Calculated properties

2H-WSe2 (space group P63/mmc) with Mn replacing 4.17% of the W atoms (6.7×10²⁰ cm⁻³), bulk layered crystal, periodic array of neutral dopants, at the undoped r2SCAN+rVV10 lattice, site symmetry mm2, no spin-orbit coupling
functional: r2SCAN on r2SCAN+rVV10 geometries
remark: not checked against measurements; another form is close in energy, and other methods may prefer it; the valence band edge is ill-defined
mean energy of the minority-spin Mn d level in the conduction band above the valence band edge: 1.79 eV
bottom of the minority-spin Mn d level in the conduction band above the valence band edge: 1.34 eV
E_top of the minority-spin Mn d conduction-band level − E_VBM: 2.06 eV
occupied fraction of the Mn d-derived minority-spin level inside the conduction band: 0.0 %
Mn projection of the minority-spin Mn d-like band in the CB: 41 %